amorphous GeSe2, reaction Se-Se + HBr → Se-Br + H-Se of one molecule with one Se-Se bond, at one 2.34 Å bond picked as typical, with the attacked Se bonded to 1 Se and 1 Ge, and the leaving Se to 1 Se and 1 Ge at an angle of 102° to the bond, in the product by r2SCAN+rVV10 (remark: a learned potential made the glass; the attacked bond doesn't fully break) -> net Bader charge of the selenium atom under attack -0.07 e, Bader charge of the leaving selenium -0.08 e, QTAIM charge of the molecule's Br atom -0.35 e, AIM charge on the hydrogen atom being transferred -0.01 e